DFT results

formula & space group & method & remark & result \\
\hline
In2HgSe4 & Aem2 & PBE & doubtful: it includes the strain energy of another functional's geometry & formation energy -0.4 eV/atom \\
Li2SeO4 & Cmcm & PBEsol & - & electron band mass 0.72 m0 \\